Calculated properties

When Ba7ZrCa4Au4 (Fmm2) (dopants on nearby sites) is calculated with r²SCAN, the shortest Zr–Zr distance is 3.485 Å.